Computed values

Hf$_{2}$ZrC$_{2}$N in P3m1, No. 156, B$_\text{C}$ defect (next to 6 Hf), 12.5% B doping / r2SCAN meta-GGA / lattice constant a: 3.282 Å / lattice constant c: 8.041 Å / mean distance from the doped site to its 6 nearest neighbours: 2.325 Å / change in volume per atom: 0.920 %
CaLa$_{2}$Zn in Immm, No. 71, neutral V$_\text{Ca}$ defect, 36-atom host supercell, chemical potentials taken from the elemental phases / r2SCAN meta-GGA / formation energy: 1.43 eV